Task: estimate the ωB97X-D3(BJ) result for the ligand-exchange pathway from RuCl4 + Si2H6 to RuHCl3 + SiH3SiH2Cl in the gas phase (remark: a ground state's spin is unsure).
Answer: d(Ru–H) of the new bond in the first product 1.52 Å, BO_Mayer(Ru–H) of the new bond in product 1 0.95 and Hirshfeld charge of Ru in the first product 0.44 e

Q: What does GGA-PBEsol give for the band of the symmetric Si-C stretch of CH3 bonded to Si (mixed with the symmetric Si-O stretch of O bonded to two Si; one mode per cell) at the reacting site before the step O-SiMe3* + SiH(NMe2)3 → O-SiH(NMe2)2* + SiMe3(NMe2) (earlier: SiMe3(NMe2) binds at O-H and loses NMe2 as HNMe2) on α-cristobalite SiO2(101) slab bearing 4.9 single silanols (≡Si-OH) per square nanometer of surface (1.6 nm² surface cell) (remark: not checked against measurements; less sure, as it couples to atoms that were held; rough, from few k-points)?
A: The per-cell infrared absorption intensity summed over x and y in the surface plane is 1.1 km/mol.

Q: What does GGA-PBEsol give for manganese cluster (n = 3) on a bare InP(110) substrate (most stable configuration found, no reaction with the surface) (remark: the same calculation in r2SCAN+rVV10 missed its lab check; an atom lies within the surface; the intact adatom is only metastable; rests on an intact structure that is metastable against reacting with the surface; the flat form isn't level)?
A: The energy released per atom when isolated adatoms aggregate into the cluster (positive if exothermic) is 0.57 eV.

Q: What does r2SCAN+rVV10//rev-vdW-DF2 give for the reaction cyclo[CH2CH2CH2CH2CH]* → cyclo[CH2CH2CH2CHCH]* + H* on Ir(100) (remark: not checked against measurements)?
A: The surface reaction energy ΔE, each adsorbate in its own cell is -0.79 eV.